DFT results

With SCAN, we obtain for ZrMoSi2 in R-3m a density of states within about 0.2 eV of the Fermi level of 0.580 states/eV per atom and a mean Fermi velocity of 3.611 10⁵ m/s. Calculations on InGaSTe in Pm (+1.6% biaxial strain in the (001) plane) with r2SCAN (remark: doubtful: the k-points may have missed a band edge, or a crossing of bands) yield an electron effective mass of 0.39 m_e. With HSE06@PBE, we obtain for CdI2-type magnesium iodide a theoretical band gap of 4.4 eV. Calculations on WRe in Cmmm (-1% biaxial strain in the (100) plane) with EAM (force field) yield a volume of 15 Å³/atom.